Calculated properties

r2SCAN meta-GGA run on zincblende GeSi, Nb_Ge, ordered approximant, q = -1 defect with 2 unpaired e⁻ finished: Nb displacement from the ideal lattice site = 0.00 angstrom